formula & space group & case & method & remark & result \\
\hline
trigonal SnCdSeTe & P3m1, No. 156 & in the CdZnSeTe lattice & PBE & without LO-TO splitting & highest optical phonon frequency at Γ 211 1/cm \\
rock salt ZnO & - & under uniaxial strain of +2% in the [110] direction, other dimensions fixed & SevenNet-l3i5+D3(BJ) (machine-learned potential) & - & E_strained − E_unstrained 3.252 meV/atom; longitudinal stress in uniaxial tension (+) or compression (−) 5.129 GPa \\
In5PAs3Sb & R3m & - & SevenNet-l3i5 (machine-learned potential) & - & volume per atom 30.4 Å^3/atom \\
trigonal ordered InTe0.25Se0.25S0.5 & P3m1, No. 156 & - & rVV10 & - & volume per atom 30.4 Å^3/atom \\
FePtSi4 & R-3m & - & PET-OMat-S (machine-learned potential) & - & formation enthalpy -0.41 eV per atom \\
tetragonal SiO2 & I41/amd, No. 141 & under uniaxial strain of -2.4% in the [100] direction & RPBE & - & E_strained − E_unstrained 6.640 meV/atom; longitudinal stress in uniaxial tension (+) or compression (−) -10.16 GPa \\
orthorhombic GeSi2O6 & C222, No. 21 & (001) biaxial strain, ε∥ = +3%, ε⊥ = 0 & rigid-ion Morse (force field) & - & E_strained − E_unstrained 21.60 meV/atom; average in-plane normal stress (+ tensile, − compressive) 7.378 GPa \\
orthorhombic CuPtAsS2 & Cmc21, No. 36 & - & optB86b-vdW & doubtful & DOS within ~0.2 eV of EF 0.101 states/eV per atom \\
rhombohedral ReSTe & R3m, No. 160 & - & rVV10 & - & formation enthalpy -0.01 eV per atom \\
orthorhombic ordered Sr0.5Ca0.5TiO3 & Cmmm, No. 65 & (001) in-plane biaxial strain of -2% & RPBE+U & - & volume per atom 12.0 Å^3/atom \\
Mo2SSe3 & P-3m1 & P-3m1 order with 5% unlike pairs & r2SCAN+D3(BJ)-ATM & - & calculated band-gap energy 0.73 eV \\
trigonal ordered GaP0.5Sb0.5 & P3m1, No. 156 & - & PBEsol & - & volume per atom 24.2 Å^3/atom \\
cubic NbRuBa2O6 & Fm-3m, No. 225 & - & PBE & - & formation enthalpy -2.41 eV per atom \\
monoclinic Au3KS2 & C2/m, No. 12 & - & PBE & - & lattice parameter a 19.25 angstrom; lattice parameter b 4.452 angstrom; lattice constant c 8.665 angstrom; mass density 6.843 g/cm3; average distance from each atom to its closest neighbor 2.489 angstrom; conventional unit cell angle β 114.9 degrees \\
rhombohedral TiVCN & R3m, No. 160 & under uniaxial strain of +2% in the [1-100] direction & PBEsol & - & volume per atom 9.2 Å^3/atom \\
monoclinic NiPtGeSi & Pm, No. 6 & (100) in-plane biaxial strain of +2% & r2SCAN+rVV10 & - & calculated band-gap energy 0.00 eV \\